Simulation summary

r²SCAN+rVV10 run on orthorhombic (Pca2_1) HfO2(001) ferroelectric capacitor with W(110) electrodes at zero bias, 8 cation planes thick, bcc W strained to fit the film, abrupt single-domain model, polarization counted from cubic fluorite, with 1 O removed for each outermost cation at its top interface, polarized away from the top interface, planes counted from the interface that the polarization points away from (remark: not checked against measurements) finished: density of states at the Fermi level in cation plane 1 = 0.38 per eV per cation, density of states at the Fermi level in cation plane 2 = 0.015 per eV per cation, density of states at the Fermi level in cation plane 3 = 0.0012 per eV per cation, density of states at the Fermi level in cation plane 4 = 9.2e-05 per eV per cation, density of states at the Fermi level in cation plane 5 = 5.6e-05 per eV per cation, density of states at the Fermi level in cation plane 6 = 0.00061 per eV per cation
r²SCAN+rVV10 run on a shorted capacitor of wurtzite Al0.67Sc0.33N (0001) between Rh(111) electrodes, 8 cation planes thick, ordered alloy with zigzag chains of the rarer cation, fcc Rh strained to fit the film, abrupt single-domain model, polarized from bottom to top, with one N moved from the film's outermost layer into the electrode at the top interface, one per 83 Å², neutral cell, planes counted from the interface that the polarization points away from (remark: not checked against measurements) finished: density of states at the Fermi level in cation plane 1 = 0.031 per eV per cation, density of states at the Fermi level in cation plane 2 = 0.0045 per eV per cation, density of states at the Fermi level in cation plane 3 = 0.00048 per eV per cation, density of states at the Fermi level in cation plane 4 = 0.00010 per eV per cation, density of states at the Fermi level in cation plane 5 = 0.00015 per eV per cation, density of states at the Fermi level in cation plane 6 = 0.00090 per eV per cation
r²SCAN+rVV10 run on short-circuited metal-insulator-metal stack (metal: Mo(110), insulator: wurtzite Al0.67Sc0.33N(0001)), 8 cation planes thick, ordered alloy with zigzag chains of the rarer cation, at -2% biaxial strain, bcc Mo strained to fit the film, abrupt single-domain model, planes counted from the interface that the polarization points away from (remark: not checked against measurements; the electrode is strained by up to 6.3%) finished: density of states at the Fermi level in cation plane 1 = 0.040 per eV per cation, density of states at the Fermi level in cation plane 2 = 0.0034 per eV per cation, density of states at the Fermi level in cation plane 3 = 0.00044 per eV per cation, density of states at the Fermi level in cation plane 4 = 6.1e-05 per eV per cation, density of states at the Fermi level in cation plane 5 = 0.00016 per eV per cation, density of states at the Fermi level in cation plane 6 = 0.00096 per eV per cation
r²SCAN+rVV10 run on short-circuited Zr/wz-Al0.75Y0.25N/Zr heterostructure with all layers (0001)-oriented, 8 ML (cation planes), minority cation in zigzag chains, hcp Zr strained in-plane to the film, single domain, plane index counted from the interface P points away from (remark: not checked against measurements; an interface reacted) finished: density of states at the Fermi level in cation plane 1 = 0.11 per eV per cation, density of states at the Fermi level in cation plane 2 = 0.0088 per eV per cation, density of states at the Fermi level in cation plane 3 = 0.0013 per eV per cation, density of states at the Fermi level in cation plane 4 = 0.00013 per eV per cation, density of states at the Fermi level in cation plane 5 = 0.00012 per eV per cation, density of states at the Fermi level in cation plane 6 = 0.00080 per eV per cation
r²SCAN+rVV10 run on orthorhombic (Pca2_1) ZrO2(001) ferroelectric capacitor with W(110) electrodes at zero bias, 8 cation planes thick, bcc W strained to fit the film, abrupt single-domain model, polarization counted from cubic fluorite, with 1/2 F added for each outermost cation at its top interface, polarized away from the top interface, planes counted from the interface that the polarization points away from (remark: not checked against measurements) finished: density of states at the Fermi level in cation plane 1 = 0.049 per eV per cation, density of states at the Fermi level in cation plane 2 = 0.0031 per eV per cation, density of states at the Fermi level in cation plane 3 = 0.00016 per eV per cation, density of states at the Fermi level in cation plane 4 = 1.7e-05 per eV per cation, density of states at the Fermi level in cation plane 5 = 4.9e-05 per eV per cation, density of states at the Fermi level in cation plane 6 = 0.00054 per eV per cation
r²SCAN+rVV10 run on a shorted capacitor of polar (Pca21) Hf0.5Zr0.5O2 (001) between Ti-ended TiN(111) electrodes, 8 cation planes thick, ordered alloy, rock-salt TiN strained to fit the film, abrupt single-domain model, polarization counted from cubic fluorite, polarized from bottom to top, with one added O atom in the bottom electrode, one per 79 Å², neutral cell, planes counted from the interface that the polarization points away from (remark: not checked against measurements; an electrode reconstructed; the defect may be spread over several sites; the film became distorted at an interface) finished: density of states at the Fermi level in cation plane 1 = 0.20 per eV per cation, density of states at the Fermi level in cation plane 2 = 0.012 per eV per cation, density of states at the Fermi level in cation plane 3 = 0.0018 per eV per cation, density of states at the Fermi level in cation plane 4 = 0.00031 per eV per cation, density of states at the Fermi level in cation plane 5 = 0.0011 per eV per cation, density of states at the Fermi level in cation plane 6 = 0.015 per eV per cation